When a Si dangling bond (backed by three O) near the interface of SiO2 on Si(110) (4.3 Å into the amorphous SiO2 from interface 2, total charge 0, reaction: Si• + HCl → Si-Cl + H) is calculated with RPBE (remark: one path at one site in one model; the path dips below its end; not checked against measurements), the ΔE_FS vs. DB⁰ + HCl(g) is 0.79 eV.